First-principles data

At the r²SCAN level, Ti substituting for Ca in CaMgY2Au4 (R-3m) (1 in 4) shows a DOS within ~0.4 eV of EF of 0.540 states/eV per atom.

At the r²SCAN level, Nb4W2SiGe3 (Amm2) shows a DOS within ~0.4 eV of EF of 0.562 states/eV per atom, a GH of 112.2 GPa, a Young's modulus (Voigt–Reuss–Hill average) of 285.7 GPa, a formation energy referenced to the P4/mbm phases of Nb2WSi2 and Nb2WGe2 of -0.144 meV per atom, an isotropic Poisson ratio (VRH) of 0.273 and a polycrystalline longitudinal sound velocity of 5.919 km s⁻¹.

According to r²SCAN, neutral H at an interstitial site (H_i) in Pd8AgZn2 (C2/m) (33-atom cell) has a DOS within ~0.4 eV of EF of 0.676 states/eV per atom.

According to OFR2, Li replacing Ti (Li_Ti) in AlB2-type TiB2 (P6/mmm) (1 in 8) has a DOS within ~0.4 eV of EF of 0.182 states/eV per atom.

According to BEEF-vdW, Co replacing Al (Co_Al) in FeSi-type PtAl (1 in 16) has a DOS within ~0.4 eV of EF of 0.344 states/eV per atom, a degree of spin polarisation around EF of -12.87 %, a cell spin magnetic moment of 2.401 Bohr magnetons and a maximum spin magnetic moment on a single atom of 1.864 Bohr magnetons.

At the GGA-PBEsol level, HfRh4Ga3 (P4/mmm) shows a DOS within ~0.4 eV of EF of 0.359 states/eV per atom.

At the GGA-PBEsol level, Fe replacing Co (Fe_Co) in TiCoSi (P-62m) (1 in 9) shows a DOS within ~0.4 eV of EF of 0.695 states/eV per atom.

At the GGA-PBEsol level, Sn replacing Si (Sn_Si) in Y5Si3 (P63/mcm) (1 in 12) shows a DOS within ~0.4 eV of EF of 0.684 states/eV per atom.

At the GGA-PBEsol level, FeCu2In4 (Fmmm) shows a DOS within ~0.4 eV of EF of 0.589 states/eV per atom, a degree of spin polarisation around EF of -52.11 % and a maximum spin magnetic moment on a single atom of 1.470 Bohr magnetons.

At the r2SCAN+SOC level, a neutral Mo vacancy (Vac_Mo) in V6MoAl (Pm-3) (32-atom cell) shows a DOS within ~0.4 eV of EF of 1.124 states/eV per atom.

At the HSE level, LuCoH3 (Cmcm) shows a DOS within ~0.4 eV of EF of 0.099 states/eV per atom.

At the r²SCAN level, Li replacing Zn (Li_Zn) in Nb2CuZn3 (P63/mmc) (1 in 18) shows a DOS within ~0.4 eV of EF of 0.832 states/eV per atom.

According to GGA-PBEsol, FeCo3PtNi3 (R-3m) has a DOS within ~0.4 eV of EF of 1.125 states/eV per atom, a degree of spin polarisation around EF of -54.65 % and a maximum spin magnetic moment on a single atom of 2.862 Bohr magnetons.

According to GGA-PBEsol, a neutral Zn vacancy (V_Zn) in Pt5ZnAl2 (Cmmm) (32-atom cell) has a DOS within ~0.4 eV of EF of 0.341 states/eV per atom.

According to AM05, Sr3Pt7Zn2 (C2/m) has a DOS within ~0.4 eV of EF of 0.454 states/eV per atom.

At the r²SCAN level, a neutral Sn antisite on the Te site (Sn_Te) (site 4 of 4) in Zr3SnTe8 (P63mc) (24-atom cell) shows a DOS within ~0.4 eV of EF of 0.366 states/eV per atom.

At the GGA-PBEsol level, Ta4Nb5W (Amm2) shows a DOS within ~0.4 eV of EF of 1.252 states/eV per atom, a highest Γ-point phonon frequency of the simulation cell of 214.4 cm-1 and a formation energy referenced to the I4/mmm phases of Ta2W3 and Ta2Nb3 of 5.2 meV per atom.

At the HSE level, Cu replacing Sn (Cu_Sn) in L12 Pt3Sn (Pm-3m) (25% Cu) shows a DOS within ~0.4 eV of EF of 0.523 states/eV per atom.

According to r2SCAN+D3(BJ)-ATM, a neutral Se-on-Ag antisite (site 1 of 2) in Ag2CuAlSe4 (I-4) (32-atom cell) has a DOS within ~0.4 eV of EF of 0.553 states/eV per atom.

At the mBEEF level, Hf3ZrN (Pm-3m) shows a DOS within ~0.4 eV of EF of 0.819 states/eV per atom.

At the r²SCAN level, W replacing Mn (W_Mn) (next to 7 Al and 5 Mn) in gamma2-Mn5Al8 (R3m) (1 in 10) (remark: doubtful) shows a DOS within ~0.4 eV of EF of 0.527 states/eV per atom, a degree of spin polarisation around EF of -28.91 %, a cell spin magnetic moment of 18.78 Bohr magnetons and a maximum spin magnetic moment on a single atom of 3.419 Bohr magnetons.

According to OFR2, a neutral Sb vacancy (6-fold site) in BaPd6Sb4 (P-6m2) (33-atom cell) has a DOS within ~0.4 eV of EF of 0.499 states/eV per atom.

At the GGA-PBEsol level, Hf5ZrCo4 (P4/mmm) shows a DOS within ~0.4 eV of EF of 0.965 states/eV per atom, a degree of spin polarisation around EF of -3.36 % and a maximum spin magnetic moment on a single atom of 0.678 Bohr magnetons.

According to HSE, ScHf3N2 (P-3m1) has a DOS within ~0.4 eV of EF of 0.520 states/eV per atom.

According to MS-PBEl, Pd replacing Nb (Pd_Nb) in NbAu2 (P6/mmm) (1 in 9) has a DOS within ~0.4 eV of EF of 0.423 states/eV per atom.

According to HSE, Re substituting for Fe in Fe3Ge (Pm-3m) (4.17% Re) has a DOS within ~0.4 eV of EF of 0.340 states/eV per atom, a degree of spin polarisation around EF of -15.04 %, a cell spin magnetic moment of 65.55 Bohr magnetons and a maximum spin magnetic moment on a single atom of 3.047 Bohr magnetons.

At the r2SCAN+SOC level, neutral H at an interstitial site (H_i) in CsLiHgF6 (P312) (27-atom cell) (remark: doubtful: the cells may differ in a second way, such as a distortion that only some of them made, so their differences needn't come from the stated change) shows a DOS within ~0.4 eV of EF of 0.408 states/eV per atom.

At the HSE level, Hf5Ga2C3 (C2/m) shows a DOS within ~0.4 eV of EF of 0.216 states/eV per atom.

According to HSE, ZrCuAl (P-6m2) has a DOS within ~0.4 eV of EF of 0.413 states/eV per atom.

At the GGA-PBEsol level, Hf4Ir4Co4ZnIn3 (P-43m) shows a DOS within ~0.4 eV of EF of 0.450 states/eV per atom, a degree of spin polarisation around EF of 26.68 % and a maximum spin magnetic moment on a single atom of 0.819 Bohr magnetons.

At the BEEF-vdW level, SrPd2Bi (Pmmn) shows a DOS within ~0.4 eV of EF of 0.492 states/eV per atom.

At the GGA-PBEsol level, Co12Ni3Pd (P-6m2) shows a DOS within ~0.4 eV of EF of 1.014 states/eV per atom, a degree of spin polarisation around EF of -55.59 %, a maximum spin magnetic moment on a single atom of 1.674 Bohr magnetons and a formation energy referenced to the P-6m2 phases of Co3Ni and Co3Pd of 0.171 meV per atom.